Computed values

* aqueous oxidation of the Si-Si bond of Si(SiH3)(SnH3)(OH)-SiH3 (a cluster model of SiGeSn) by HO2⁻, 3 further explicit waters, etchant at 1 mol/L, multistep oxidation: B3LYP-D4/C-PCM (remark: this method missed its lab check; a lower path may exist) Gibbs free energy at 25 °C of the upper point relative to the lower point (points taken from the ωB97M-V barrier) 59.6 kJ mol⁻¹
* aqueous cleavage of the Si-N bond of SiH(NH2)2-NHSiH3 (a cluster model of hydrogen-rich nitride or polysilazane) by F⁻, 3 further explicit waters, etchant at 1 mol/L, associative path: B3LYP-D4/C-PCM (remark: this method missed its lab check; ωB97M-V's Si-N barriers are far below those from measured etch rates) Gibbs free energy at 25 °C of the upper point relative to the lower point (points taken from the ωB97M-V barrier) 80.6 kJ mol⁻¹